First-principles data

Sr$_2$AlNbO$_6$ (strontium aluminum niobate) in Fm$\bar{3}$m, Se substitutional on Al (Se$_{\mathrm{Al}}$), 1-in-4 replacement | optB88-vdW (remark: doubtful: it includes the strain energy of another functional's geometry) | energy of substitution 10.1 eV
VPd3Au12 in P4/mmm, Zn substituting for Pd (site 2 of 2), 1 in 6 | MACE-MPA-0 (machine-learned potential) | energy of substitution -0.2 eV
Ga$_3$Al$_5$N$_4$P$_4$ in Pm, Ge substitutional on Ga (Ge$_{\mathrm{Ga}}$) (next to 3 N and 1 P), 1-in-6 replacement | r2SCAN | energy of substitution 1.4 eV
Ba$_3$BiO in R$\bar{3}$m, Sb substitutional on Bi (Sb$_{\mathrm{Bi}}$), 1-in-7 replacement | HSE06 | energy of substitution -0.2 eV